Relaxed structures from a DFT study of the etch step (*CH2)SiF(CH3)2 + HF(g) + H2O(g) → *CH3 + H2O(g) + SiF2(CH3)2(g) (HF breaking the last Si-C back bond, with H2O as the proton's relay) on α-cristobalite SiO2(101) with 4.9 single silanols per nm²

They can include metastable forms, forms that only their symmetry keeps from distorting, and reference structures, such as a clean host or a free molecule. Many lattices were held, and may come from another functional. Learned potentials proposed many of the starting structures, and made any amorphous part.

A slab (3 C, 2 F, 26 H, 64 O and 33 Si atoms), relaxed in r2SCAN+rVV10 with the first 40 atoms held:
128
Lattice="12.8567 0 0 -2.0524 12.6918 0 0 0 27.5" pbc="T T F"
H 7.08 2.814 6
H 3.353 5.987 6
H -0.375 9.16 6
H 8.755 12.333 6
H 1.73 0.184 6.474
H 10.859 3.357 6.474
H 7.132 6.53 6.474
H 3.405 9.703 6.474
O 5.86 1.102 7.332
O 2.133 4.275 7.332
O 11.262 7.448 7.332
O 7.535 10.621 7.332
Si 6.589 2.542 7.355
Si 2.862 5.715 7.355
Si -0.866 8.888 7.355
Si 8.264 12.061 7.355
Si 2.254 0.295 7.843
O 9.267 0.518 7.773
Si 11.383 3.467 7.843
O 5.539 3.691 7.773
Si 7.656 6.64 7.843
O 1.812 6.864 7.773
Si 3.929 9.813 7.843
O 10.941 10.037 7.773
O 0 2.816 7.898
O 9.129 5.989 7.898
O 5.402 9.162 7.898
O 1.675 12.335 7.898
Si 5.232 0.017 8.345
O 2.383 1.84 8.29
Si 1.505 3.19 8.345
O 11.512 5.013 8.29
Si 10.634 6.363 8.345
O 7.785 8.186 8.29
Si 6.907 9.536 8.345
O 4.058 11.358 8.29
O 7.806 2.577 8.414
O 4.078 5.75 8.414
O 0.351 8.923 8.414
O 9.481 12.096 8.414
Si 10.778 11.238 8.848
Si 9.109 1.721 8.855
O 10.41 2.678 8.863
Si 5.378 4.892 8.851
O 6.679 5.85 8.866
Si 1.644 8.064 8.851
O 2.954 9.014 8.868
O -0.771 12.189 8.867
O 5.231 0.631 9.84
O 1.549 3.85 9.812
O 10.692 7.025 9.811
O 6.922 10.115 9.856
O 5.201 4.31 10.35
O 1.401 7.479 10.335
O 10.54 10.667 10.337
O 8.949 1.168 10.364
O 0.176 2.119 11.212
O 9.213 5.35 11.17
Si 10.016 6.755 11.24
Si 4.643 0.408 11.326
Si 0.9 3.566 11.254
Si 6.309 9.953 11.341
O 5.442 8.585 11.425
O 1.845 11.667 11.401
O -0.166 4.73 11.597
O 8.998 7.959 11.58
O 3.614 1.606 11.681
O 5.368 11.221 11.651
Si -1.75 10.839 11.843
Si 9.472 1.403 11.883
Si 5.699 4.527 11.875
Si 1.913 7.64 11.86
O -0.289 10.168 11.935
O 3.383 6.976 11.993
O 10.94 0.774 12.107
O 7.178 3.926 12.111
O 9.595 2.976 12.246
Si 8.722 4.328 12.334
O 5.796 6.098 12.253
O 2.065 9.188 12.288
O -1.602 12.395 12.252
O 5.845 0.481 12.404
Si 12.498 1.096 12.359
O 2.066 3.626 12.371
O 11.163 6.739 12.379
Si 4.882 7.423 12.386
O 7.493 9.915 12.449
Si 1.207 10.561 12.405
Si -0.388 5.855 12.743
Si 3.377 2.774 12.783
O 4.667 3.752 12.85
O 0.895 6.838 12.833
Si 8.833 9.06 12.755
O 10.086 10.07 12.833
Si 5.125 12.333 12.82
O 8.432 0.672 12.873
O -0.126 1.796 13.814
O 8.931 5.07 13.777
O 4.945 7.993 13.923
O 1.157 11.072 13.932
H 9.826 5.007 14.146
H 8.72 7.31 14.144
H 0.771 1.736 14.175
O 2.995 2.169 14.238
O -0.749 5.13 14.157
O 8.68 8.278 14.182
H -0.41 4.237 14.293
H 4.264 10.642 14.302
H 1.732 11.758 14.291
C 4.891 11.534 14.449
H 4.582 7.4 14.59
H 3.637 1.605 14.693
H 5.877 11.184 14.776
F 4.737 0.301 15.247
H 7.17 2.043 15.205
H 6.064 8.956 15.298
H 7.561 8.796 15.498
Si 4.181 12.548 15.832
O 6.75 9.064 15.974
C 7.137 1.438 16.116
H 8.166 1.224 16.418
H 6.881 10.474 16.564
H 6.664 2.03 16.905
F 6.928 11.391 16.882
H 3.097 10.739 17.08
C 3.761 11.569 17.339
H 4.664 11.166 17.799
H 3.246 12.192 18.076

A slab (3 C, 2 F, 26 H, 64 O and 33 Si atoms), relaxed in r2SCAN+rVV10 with the first 40 atoms held:
128
Lattice="12.8567 0 0 -2.0524 12.6918 0 0 0 27.5" pbc="T T F"
H 7.08 2.814 6
H 3.353 5.987 6
H -0.375 9.16 6
H 8.755 12.333 6
H 1.73 0.184 6.474
H 10.859 3.357 6.474
H 7.132 6.53 6.474
H 3.405 9.703 6.474
O 5.86 1.102 7.332
O 2.133 4.275 7.332
O 11.262 7.448 7.332
O 7.535 10.621 7.332
Si 6.589 2.542 7.355
Si 2.862 5.715 7.355
Si -0.866 8.888 7.355
Si 8.264 12.061 7.355
Si 2.254 0.295 7.843
O 9.267 0.518 7.773
Si 11.383 3.467 7.843
O 5.539 3.691 7.773
Si 7.656 6.64 7.843
O 1.812 6.864 7.773
Si 3.929 9.813 7.843
O 10.941 10.037 7.773
O 0 2.816 7.898
O 9.129 5.989 7.898
O 5.402 9.162 7.898
O 1.675 12.335 7.898
Si 5.232 0.017 8.345
O 2.383 1.84 8.29
Si 1.505 3.19 8.345
O 11.512 5.013 8.29
Si 10.634 6.363 8.345
O 7.785 8.186 8.29
Si 6.907 9.536 8.345
O 4.058 11.358 8.29
O 7.806 2.577 8.414
O 4.078 5.75 8.414
O 0.351 8.923 8.414
O 9.481 12.096 8.414
Si 9.108 1.722 8.849
Si 10.778 11.24 8.845
O 10.41 2.677 8.865
Si 5.378 4.894 8.855
O 6.683 5.846 8.866
Si 1.643 8.064 8.854
O 2.954 9.012 8.869
O -0.772 12.19 8.868
O 5.272 0.63 9.837
O 1.555 3.826 9.826
O 10.696 7.011 9.817
O 6.911 10.122 9.858
O 8.933 1.15 10.347
O 1.373 7.496 10.341
O 10.541 10.678 10.34
O 5.19 4.327 10.359
O 0.164 2.078 11.199
O 9.264 5.297 11.19
Si 4.655 0.342 11.297
Si 0.913 3.514 11.265
Si 10.04 6.716 11.25
Si 6.296 9.88 11.337
O 1.836 11.607 11.279
O 5.513 8.467 11.359
O 3.599 1.525 11.637
O -0.142 4.678 11.633
O 9.009 7.905 11.602
O 5.308 11.094 11.72
Si -1.749 10.825 11.845
Si 9.449 1.345 11.869
Si 5.695 4.512 11.887
O 3.394 6.969 11.91
Si 1.926 7.623 11.858
O -0.286 10.169 11.944
O 10.925 0.717 12.074
O 7.185 3.923 12.08
Si 12.469 1.067 12.345
O 9.579 2.91 12.264
Si 8.729 4.278 12.338
O 5.771 6.054 12.349
O 2.052 9.165 12.329
O -1.604 12.376 12.298
O 5.813 0.384 12.419
O 2.071 3.508 12.396
O 11.193 6.713 12.384
Si 4.87 7.406 12.413
O 7.494 9.875 12.441
Si 1.232 10.552 12.359
Si 8.833 9.032 12.748
O 8.426 0.574 12.834
Si 3.41 2.673 12.76
O 4.681 3.668 12.838
Si -0.362 5.826 12.755
O 0.924 6.798 12.836
O 10.09 10.041 12.827
Si 5.102 12.255 12.851
O -0.196 1.788 13.803
O 8.955 5.006 13.794
O 4.735 8.007 13.888
O 1.346 11.166 13.857
H 1.146 12.099 13.991
H 9.873 4.971 14.111
H 0.689 1.719 14.184
O 3.126 1.946 14.193
O -0.743 5.108 14.173
H 8.807 7.312 14.161
O 8.676 8.271 14.192
H -0.438 4.197 14.275
C 4.925 11.554 14.537
F 7.003 2.531 14.646
H 5.435 8.103 14.576
H 4.159 10.775 14.563
H 5.88 11.118 14.843
H 3.75 2.084 14.92
H 5.224 5.113 15.009
H 4.656 12.337 15.251
H 6.912 5.492 15.358
H 7.356 8.503 15.366
C 6.03 4.965 15.732
O 6.506 8.389 15.838
Si 6.41 3.19 15.97
F 5.015 2.393 16.183
H 6.303 9.24 16.238
H 5.732 5.441 16.67
H 8.483 3.274 17.258
H 7.712 1.69 17.404
C 7.521 2.766 17.371
H 7.091 3.068 18.329

A slab (3 C, 2 F, 26 H, 64 O and 33 Si atoms), relaxed in r2SCAN+rVV10 with the first 40 atoms held:
128
Lattice="12.8567 0 0 -2.0524 12.6918 0 0 0 27.5" pbc="T T F"
H 7.08 2.814 6
H 3.353 5.987 6
H -0.375 9.16 6
H 8.755 12.333 6
H 1.73 0.184 6.474
H 10.859 3.357 6.474
H 7.132 6.53 6.474
H 3.405 9.703 6.474
O 5.86 1.102 7.332
O 2.133 4.275 7.332
O 11.262 7.448 7.332
O 7.535 10.621 7.332
Si 6.589 2.542 7.355
Si 2.862 5.715 7.355
Si -0.866 8.888 7.355
Si 8.264 12.061 7.355
Si 2.254 0.295 7.843
O 9.267 0.518 7.773
Si 11.383 3.467 7.843
O 5.539 3.691 7.773
Si 7.656 6.64 7.843
O 1.812 6.864 7.773
Si 3.929 9.813 7.843
O 10.941 10.037 7.773
O 0 2.816 7.898
O 9.129 5.989 7.898
O 5.402 9.162 7.898
O 1.675 12.335 7.898
Si 5.232 0.017 8.345
O 2.383 1.84 8.29
Si 1.505 3.19 8.345
O 11.512 5.013 8.29
Si 10.634 6.363 8.345
O 7.785 8.186 8.29
Si 6.907 9.536 8.345
O 4.058 11.358 8.29
O 7.806 2.577 8.414
O 4.078 5.75 8.414
O 0.351 8.923 8.414
O 9.481 12.096 8.414
Si 9.109 1.721 8.85
O 10.408 2.68 8.863
Si 5.379 4.889 8.851
O 6.678 5.85 8.866
Si 1.649 8.067 8.85
O 2.957 9.015 8.87
Si 10.776 11.237 8.851
O -0.773 12.188 8.867
O 5.245 0.643 9.833
O 1.548 3.844 9.816
O 10.679 7.012 9.821
O 6.902 10.169 9.833
O 8.952 1.148 10.349
O 5.198 4.288 10.34
O 10.531 10.659 10.338
O 1.442 7.491 10.351
O 0.162 2.132 11.231
O 9.226 5.344 11.219
Si 4.617 0.403 11.303
Si 0.909 3.567 11.264
Si 10.018 6.755 11.263
O 5.494 8.537 11.325
Si 6.28 9.959 11.305
O 1.781 11.677 11.29
O 3.6 1.614 11.645
O -0.135 4.758 11.601
O 9 7.954 11.612
O 5.276 11.157 11.684
Si 9.462 1.371 11.871
Si 5.7 4.497 11.865
Si 1.938 7.689 11.875
Si 11.086 10.829 11.851
O -0.304 10.172 11.953
O 10.933 0.755 12.113
O 7.179 3.897 12.105
O 3.409 7.053 12.094
O 9.588 2.942 12.241
O 5.815 6.074 12.205
O 2.055 9.235 12.314
O -1.62 12.388 12.251
O 5.803 0.453 12.399
Si 12.488 1.092 12.368
O 2.072 3.627 12.382
Si 8.72 4.296 12.354
O 11.185 6.754 12.389
Si 4.954 7.424 12.361
O 7.477 9.967 12.393
Si 1.197 10.617 12.374
Si -0.363 5.875 12.747
O 8.414 0.618 12.83
Si 3.377 2.75 12.782
O 4.667 3.734 12.846
Si 8.777 9.08 12.758
O 10.068 10.052 12.846
Si 5.079 12.309 12.83
O 0.923 6.873 12.859
O -0.131 1.779 13.828
O 8.919 4.989 13.819
O 1.288 11.323 13.811
O 5.063 7.969 13.902
H 0.776 1.723 14.171
O 2.989 2.116 14.217
H 9.813 4.927 14.186
O -0.688 5.16 14.174
O 8.409 8.359 14.173
H -0.352 4.264 14.303
H 8.752 7.468 14.313
H 5.952 8.117 14.255
H 4.129 10.847 14.535
C 4.876 11.651 14.526
H 3.593 1.485 14.642
H 1.521 10.82 14.617
H 7.075 2.31 14.691
H 2.052 7.197 14.708
H 5.831 11.207 14.84
H 3.537 7.651 14.867
O 2.671 7.619 15.32
F 4.849 0.553 15.534
C 7.322 1.821 15.64
H 8.405 1.67 15.656
H 2.312 8.978 15.672
Si 6.417 0.212 15.812
F 2.12 9.927 15.903
H 7.061 2.508 16.45
C 4.442 12.192 17.517
H 3.847 11.276 17.571
H 5.472 11.948 17.794
H 6.107 0.205 18.258

A slab (3 C, 2 F, 26 H, 64 O and 33 Si atoms), relaxed in r2SCAN+rVV10 with the first 40 atoms held:
128
Lattice="12.8567 0 0 -2.0524 12.6918 0 0 0 27.5" pbc="T T F"
H 7.08 2.814 6
H 3.353 5.987 6
H -0.375 9.16 6
H 8.755 12.333 6
H 1.73 0.184 6.474
H 10.859 3.357 6.474
H 7.132 6.53 6.474
H 3.405 9.703 6.474
O 5.86 1.102 7.332
O 2.133 4.275 7.332
O 11.262 7.448 7.332
O 7.535 10.621 7.332
Si 6.589 2.542 7.355
Si 2.862 5.715 7.355
Si -0.866 8.888 7.355
Si 8.264 12.061 7.355
Si 2.254 0.295 7.843
O 9.267 0.518 7.773
Si 11.383 3.467 7.843
O 5.539 3.691 7.773
Si 7.656 6.64 7.843
O 1.812 6.864 7.773
Si 3.929 9.813 7.843
O 10.941 10.037 7.773
O 0 2.816 7.898
O 9.129 5.989 7.898
O 5.402 9.162 7.898
O 1.675 12.335 7.898
Si 5.232 0.017 8.345
O 2.383 1.84 8.29
Si 1.505 3.19 8.345
O 11.512 5.013 8.29
Si 10.634 6.363 8.345
O 7.785 8.186 8.29
Si 6.907 9.536 8.345
O 4.058 11.358 8.29
O 7.806 2.577 8.414
O 4.078 5.75 8.414
O 0.351 8.923 8.414
O 9.481 12.096 8.414
Si 9.109 1.721 8.85
O 10.408 2.68 8.863
Si 5.379 4.89 8.85
O 6.678 5.85 8.866
Si 1.649 8.067 8.85
O 2.957 9.015 8.869
Si 10.776 11.237 8.851
O -0.774 12.188 8.867
O 5.246 0.644 9.832
O 1.547 3.842 9.817
O 10.679 7.012 9.821
O 6.904 10.169 9.832
O 8.951 1.148 10.35
O 5.197 4.288 10.34
O 10.528 10.658 10.337
O 1.442 7.492 10.351
O 0.161 2.13 11.235
O 9.23 5.34 11.219
Si 4.618 0.401 11.302
Si 0.909 3.565 11.266
Si 10.019 6.753 11.263
O 5.498 8.535 11.323
Si 6.282 9.957 11.305
O 1.782 11.675 11.283
O 3.599 1.61 11.645
O -0.133 4.757 11.604
O 8.999 7.95 11.615
O 5.277 11.155 11.682
Si 11.086 10.827 11.849
Si 9.462 1.369 11.872
Si 5.7 4.495 11.865
Si 1.94 7.69 11.875
O -0.304 10.169 11.944
O 10.932 0.751 12.113
O 7.18 3.896 12.102
O 3.411 7.054 12.093
O 9.588 2.939 12.244
O 5.815 6.072 12.208
O -1.619 12.385 12.25
O 2.057 9.236 12.313
O 5.803 0.448 12.4
Si 12.487 1.088 12.369
O 2.073 3.625 12.383
Si 8.721 4.294 12.353
O 11.187 6.754 12.389
Si 4.957 7.423 12.36
O 7.48 9.965 12.392
Si 1.196 10.617 12.369
Si -0.361 5.876 12.749
O 8.413 0.617 12.831
Si 3.377 2.747 12.782
O 4.668 3.73 12.845
Si 8.779 9.078 12.759
O 10.07 10.048 12.845
Si 5.079 12.305 12.83
O 0.925 6.874 12.859
O -0.134 1.772 13.831
O 8.917 4.988 13.819
O 1.278 11.326 13.804
O 5.066 7.972 13.901
H 0.772 1.715 14.175
O 2.992 2.111 14.217
H 9.808 4.922 14.19
O -0.685 5.164 14.177
O 8.41 8.358 14.174
H -0.345 4.27 14.31
H 8.751 7.467 14.315
H 5.956 8.116 14.252
H 4.148 10.821 14.526
C 4.881 11.638 14.523
H 3.593 1.475 14.637
H 1.525 10.832 14.612
H 7.08 2.285 14.716
H 2.052 7.219 14.719
H 5.842 11.208 14.838
H 3.539 7.67 14.869
O 2.675 7.645 15.325
F 4.84 0.527 15.515
H 8.389 1.644 15.71
C 7.305 1.793 15.668
H 2.32 9.011 15.673
Si 6.402 0.18 15.818
F 2.136 9.961 15.899
H 7.025 2.475 16.476
H 4.779 11.124 17.525
C 4.404 12.15 17.53
H 3.396 12.123 17.952
H 7.088 0.047 18.201

A slab (3 C, 2 F, 26 H, 64 O and 33 Si atoms), relaxed in r2SCAN+rVV10 with the first 40 atoms held:
128
Lattice="12.8567 0 0 -2.0524 12.6918 0 0 0 27.5" pbc="T T F"
H 7.08 2.814 6
H 3.353 5.987 6
H -0.375 9.16 6
H 8.755 12.333 6
H 1.73 0.184 6.474
H 10.859 3.357 6.474
H 7.132 6.53 6.474
H 3.405 9.703 6.474
O 5.86 1.102 7.332
O 2.133 4.275 7.332
O 11.262 7.448 7.332
O 7.535 10.621 7.332
Si 6.589 2.542 7.355
Si 2.862 5.715 7.355
Si -0.866 8.888 7.355
Si 8.264 12.061 7.355
Si 2.254 0.295 7.843
O 9.267 0.518 7.773
Si 11.383 3.467 7.843
O 5.539 3.691 7.773
Si 7.656 6.64 7.843
O 1.812 6.864 7.773
Si 3.929 9.813 7.843
O 10.941 10.037 7.773
O 0 2.816 7.898
O 9.129 5.989 7.898
O 5.402 9.162 7.898
O 1.675 12.335 7.898
Si 5.232 0.017 8.345
O 2.383 1.84 8.29
Si 1.505 3.19 8.345
O 11.512 5.013 8.29
Si 10.634 6.363 8.345
O 7.785 8.186 8.29
Si 6.907 9.536 8.345
O 4.058 11.358 8.29
O 7.806 2.577 8.414
O 4.078 5.75 8.414
O 0.351 8.923 8.414
O 9.481 12.096 8.414
Si 9.109 1.722 8.848
Si 5.378 4.89 8.849
O 10.408 2.68 8.863
O 6.678 5.85 8.866
Si 1.651 8.066 8.857
O 2.957 9.018 8.867
Si 10.776 11.237 8.852
O -0.774 12.188 8.867
O 5.239 0.643 9.833
O 1.543 3.841 9.817
O 10.674 7.008 9.822
O 6.9 10.176 9.83
O 8.946 1.147 10.346
O 5.196 4.281 10.336
O 10.528 10.661 10.34
O 1.466 7.497 10.36
O 0.158 2.117 11.225
O 9.195 5.34 11.205
Si 4.604 0.402 11.3
Si 0.891 3.561 11.26
Si 9.997 6.747 11.256
O 5.483 8.537 11.301
Si 6.266 9.96 11.295
O 1.767 11.677 11.286
O 3.589 1.615 11.644
O -0.169 4.737 11.593
O 8.979 7.951 11.597
O 5.26 11.155 11.681
Si 9.452 1.374 11.868
Si 5.69 4.496 11.862
Si 1.931 7.687 11.903
Si 11.074 10.825 11.856
O -0.316 10.171 11.968
O 10.921 0.756 12.116
O 7.163 3.889 12.118
O 3.41 7.064 12.131
O 9.576 2.944 12.239
O 5.813 6.074 12.19
Si 8.705 4.296 12.349
O 2.045 9.24 12.32
O -1.638 12.381 12.267
O 5.788 0.452 12.4
Si 12.476 1.089 12.367
O 2.051 3.624 12.384
O 11.149 6.733 12.394
Si 4.96 7.428 12.352
O 7.459 9.964 12.389
Si 1.189 10.618 12.377
Si -0.385 5.864 12.737
Si 8.759 9.073 12.744
O 8.402 0.619 12.824
Si 3.361 2.754 12.777
O 4.648 3.744 12.842
O 0.887 6.86 12.828
O 10.051 10.04 12.843
Si 5.066 12.31 12.823
O -0.146 1.788 13.825
O 8.915 4.994 13.812
O 1.284 11.354 13.8
O 5.158 7.988 13.885
H 0.761 1.734 14.166
O 2.986 2.122 14.218
H 9.817 4.948 14.16
O -0.709 5.133 14.16
H 6.071 8.134 14.177
O 8.374 8.341 14.153
H -0.403 4.221 14.254
H 8.726 7.453 14.292
H 4.119 10.86 14.538
C 4.869 11.661 14.525
H 3.586 1.48 14.63
H 7.013 2.328 14.622
H 1.475 10.893 14.639
H 5.824 11.218 14.841
H 3.738 7.926 14.871
O 2.823 7.969 15.22
F 4.835 0.55 15.547
H 8.37 1.74 15.582
C 7.282 1.864 15.576
H 2.587 7.106 15.569
Si 6.414 0.24 15.795
H 2.346 9.236 15.776
F 2.041 10.131 16.045
H 7.015 2.559 16.376
C 4.49 12.257 17.514
H 3.888 11.349 17.604
H 5.526 12.01 17.764
H 6.183 0.288 18.252

A slab (3 C, 2 F, 26 H, 64 O and 33 Si atoms), relaxed in r2SCAN+rVV10 with the first 40 atoms held:
128
Lattice="12.8567 0 0 -2.0524 12.6918 0 0 0 27.5" pbc="T T F"
H 7.08 2.814 6
H 3.353 5.987 6
H -0.375 9.16 6
H 8.755 12.333 6
H 1.73 0.184 6.474
H 10.859 3.357 6.474
H 7.132 6.53 6.474
H 3.405 9.703 6.474
O 5.86 1.102 7.332
O 2.133 4.275 7.332
O 11.262 7.448 7.332
O 7.535 10.621 7.332
Si 6.589 2.542 7.355
Si 2.862 5.715 7.355
Si -0.866 8.888 7.355
Si 8.264 12.061 7.355
Si 2.254 0.295 7.843
O 9.267 0.518 7.773
Si 11.383 3.467 7.843
O 5.539 3.691 7.773
Si 7.656 6.64 7.843
O 1.812 6.864 7.773
Si 3.929 9.813 7.843
O 10.941 10.037 7.773
O 0 2.816 7.898
O 9.129 5.989 7.898
O 5.402 9.162 7.898
O 1.675 12.335 7.898
Si 5.232 0.017 8.345
O 2.383 1.84 8.29
Si 1.505 3.19 8.345
O 11.512 5.013 8.29
Si 10.634 6.363 8.345
O 7.785 8.186 8.29
Si 6.907 9.536 8.345
O 4.058 11.358 8.29
O 7.806 2.577 8.414
O 4.078 5.75 8.414
O 0.351 8.923 8.414
O 9.481 12.096 8.414
Si 1.645 8.064 8.85
Si 10.778 11.239 8.848
Si 9.11 1.722 8.854
O 10.41 2.679 8.864
Si 5.378 4.892 8.851
O 6.679 5.851 8.866
O 2.955 9.014 8.869
O -0.771 12.19 8.868
O 5.231 0.632 9.84
O 1.548 3.852 9.811
O 10.693 7.021 9.812
O 6.921 10.116 9.858
O 1.399 7.479 10.335
O 10.543 10.67 10.339
O 8.95 1.167 10.362
O 5.199 4.312 10.351
O 0.176 2.118 11.209
O 9.209 5.35 11.174
Si 10.016 6.753 11.241
Si 4.64 0.407 11.324
Si 0.898 3.566 11.253
Si 6.307 9.948 11.342
O 5.444 8.577 11.42
O 1.841 11.665 11.394
O -0.169 4.728 11.597
O 9 7.959 11.576
O 3.609 1.603 11.682
O 5.361 11.211 11.659
Si -1.751 10.842 11.847
Si 9.47 1.402 11.882
Si 5.695 4.526 11.878
Si 1.91 7.64 11.859
O -0.291 10.172 11.948
O 3.38 6.976 11.995
O 10.938 0.776 12.112
O 7.174 3.925 12.112
O 9.591 2.975 12.245
Si 8.718 4.326 12.336
O 5.79 6.094 12.263
O 2.062 9.188 12.289
O -1.605 12.398 12.258
O 5.839 0.475 12.404
Si 12.497 1.1 12.361
O 2.065 3.627 12.368
O 11.161 6.736 12.382
Si 4.879 7.422 12.386
Si 1.209 10.563 12.406
O 7.489 9.906 12.452
Si -0.39 5.852 12.744
Si 3.372 2.772 12.783
O 0.893 6.836 12.832
Si 8.833 9.057 12.754
O 10.082 10.072 12.833
Si 5.121 12.33 12.823
O 8.427 0.669 12.867
O 4.666 3.747 12.852
O -0.126 1.806 13.813
O 8.924 5.063 13.782
O 4.942 8.002 13.92
O 1.176 11.081 13.932
H 8.723 7.303 14.14
H 0.774 1.751 14.169
O 2.983 2.168 14.236
H 9.818 4.998 14.154
O -0.746 5.126 14.158
O 8.688 8.27 14.179
H -0.414 4.228 14.286
H 1.752 11.772 14.28
H 4.25 10.673 14.358
C 4.892 11.559 14.466
H 4.561 7.422 14.588
H 3.626 1.613 14.701
H 5.877 11.211 14.792
H 7.136 2.117 15.015
F 4.751 0.34 15.261
H 6.073 8.971 15.273
H 7.567 8.798 15.483
Si 4.222 12.645 15.814
C 7.178 1.557 15.955
O 6.758 9.084 15.951
H 8.229 1.363 16.186
H 6.924 10.499 16.513
H 6.763 2.184 16.749
F 7.006 11.42 16.813
H 3.296 10.876 17.253
C 3.887 11.783 17.411
H 4.824 11.506 17.897
H 3.324 12.435 18.085

A slab (1 C, 18 H, 63 O and 32 Si atoms), relaxed in r2SCAN+rVV10 with the first 40 atoms held:
114
Lattice="12.8567 0 0 -2.0524 12.6918 0 0 0 27.5" pbc="T T F"
H 7.08 2.814 6
H 3.353 5.987 6
H -0.375 9.16 6
H 8.755 12.333 6
H 1.73 0.184 6.474
H 10.859 3.357 6.474
H 7.132 6.53 6.474
H 3.405 9.703 6.474
O 5.86 1.102 7.332
O 2.133 4.275 7.332
O 11.262 7.448 7.332
O 7.535 10.621 7.332
Si 6.589 2.542 7.355
Si 2.862 5.715 7.355
Si -0.866 8.888 7.355
Si 8.264 12.061 7.355
Si 2.254 0.295 7.843
O 9.267 0.518 7.773
Si 11.383 3.467 7.843
O 5.539 3.691 7.773
Si 7.656 6.64 7.843
O 1.812 6.864 7.773
Si 3.929 9.813 7.843
O 10.941 10.037 7.773
O 0 2.816 7.898
O 9.129 5.989 7.898
O 5.402 9.162 7.898
O 1.675 12.335 7.898
Si 5.232 0.017 8.345
O 2.383 1.84 8.29
Si 1.505 3.19 8.345
O 11.512 5.013 8.29
Si 10.634 6.363 8.345
O 7.785 8.186 8.29
Si 6.907 9.536 8.345
O 4.058 11.358 8.29
O 7.806 2.577 8.414
O 4.078 5.75 8.414
O 0.351 8.923 8.414
O 9.481 12.096 8.414
Si 9.107 1.721 8.848
Si 5.379 4.892 8.849
O 10.409 2.676 8.865
O 6.68 5.849 8.866
Si 1.65 8.066 8.859
O 2.954 9.02 8.867
Si 10.776 11.239 8.85
O -0.772 12.188 8.868
O 5.263 0.631 9.837
O 1.547 3.818 9.831
O 10.676 7.014 9.818
O 6.907 10.171 9.83
O 8.917 1.146 10.342
O 5.199 4.292 10.341
O 10.526 10.68 10.344
O 1.452 7.507 10.364
O 0.129 2.099 11.221
O 9.219 5.33 11.196
Si 4.627 0.375 11.294
Si 0.888 3.53 11.269
Si 10.006 6.745 11.254
O 5.474 8.53 11.29
Si 6.267 9.944 11.294
O 1.778 11.656 11.292
O 3.586 1.579 11.615
O -0.148 4.716 11.619
O 8.983 7.94 11.603
O 5.276 11.159 11.668
Si 9.421 1.364 11.864
Si 5.701 4.522 11.863
Si 1.932 7.676 11.906
Si 11.062 10.827 11.863
O -0.325 10.182 11.969
O 10.886 0.718 12.078
O 7.171 3.906 12.115
O 3.409 7.062 12.108
O 9.577 2.932 12.23
O 5.804 6.088 12.217
Si 8.719 4.294 12.344
O -1.647 12.383 12.304
O 5.772 0.416 12.43
Si 12.428 1.075 12.354
O 2.043 3.531 12.408
O 11.167 6.735 12.38
Si 4.949 7.452 12.387
O 2.024 9.226 12.354
O 7.458 9.945 12.392
Si 1.183 10.602 12.379
Si 3.404 2.723 12.739
Si -0.38 5.859 12.747
O 8.372 0.635 12.839
O 4.657 3.738 12.829
O 0.898 6.842 12.837
Si 8.758 9.06 12.754
O 10.044 10.04 12.843
Si 5.07 12.282 12.838
O -0.248 1.792 13.815
O 8.94 4.991 13.804
O 5.119 8.038 13.887
O 1.289 11.226 13.872
H 1.151 12.172 13.992
H 9.85 4.962 14.138
H 0.609 1.665 14.239
O 3.182 1.963 14.176
O -0.746 5.136 14.164
H 6.02 8.163 14.21
O 8.415 8.335 14.171
H -0.438 4.228 14.275
H 8.719 7.427 14.285
H 4.05 10.846 14.536
C 4.892 11.541 14.503
H 5.798 10.994 14.779
H 3.743 2.232 14.908
H 4.728 12.319 15.254
